Computed values

1. NiSeO3·2H2O (P21/c), at 300 K: r2SCAN+U four phonon percent of heat carrying phonons scattering 7, tunnelling percent of conductivity 13
2. SiO2 (I-42d), T = 300 K: r²SCAN four phonon percent of heat carrying phonons scattering 10, tunnelling percent of conductivity 3